{"compound": "Mg1 Mo1 Rh2", "space_group": "P4/mmm", "method": "HISS", "remark": "doubtful", "average Fermi velocity [10⁵ m/s]": 6.527}
{"compound": "Br6 Cu2 Mo1", "space_group": "R-3", "system": "(0001) in-plane biaxial strain of -2.4%", "method": "PBEsol+DMFT", "largest local d moment surviving at long times in the paramagnet [μB]": 2.129, "largest unscreened (instantaneous) d-shell local moment [μB]": 2.598}
{"compound": "Au1 Cu2 Mg3", "space_group": "P-3m1", "method": "DFT-PBEsol", "ρ(300 K) [μΩ·cm]": 5.7}
{"compound": "Pd1 Pt1 Ti2", "space_group": "Cmmm", "method": "DFT-r2SCAN", "DOS near E_F (about ±0.2 eV) [states/eV per atom]": 1.068, "average Fermi velocity [10⁵ m/s]": 3.735, "free-carrier plasma energy averaged over all directions [eV]": 5.748, "direction-averaged resistivity scaling figure of merit (ρ_0λ) [10⁻¹⁶ Ω m²]": 6.719}